Simulation summary

Task: estimate the PBEsol result for trigonal CCrTa (P3m1) (remark: without LO-TO splitting).
Answer: highest zone-center phonon frequency 685 cm-1

Task: estimate the PBEsol result for tetragonal FeIr2Rh (I-4m2) (pressure: 6 GPa) (remark: without LO-TO splitting).
Answer: highest zone-center phonon frequency 230 cm-1

Q: What does r2SCAN give for orthorhombic Cu2PbTe3 (Imm2) (with the lattice vectors of Cu2SnTe3) (remark: without LO-TO splitting)?
A: The highest zone-center phonon frequency is 185 cm-1.

Task: estimate the PET-OMat-S (machine-learned potential) result for cubic HfMg4O8Sn (F-43m) (remark: without LO-TO splitting).
Answer: highest zone-center phonon frequency 750 cm-1